Simulation summary

* Ta2Te (space group P4/nmm): r2SCAN+rVV10 density of states at the Fermi energy including spin-orbit interaction 0.76 per eV per atom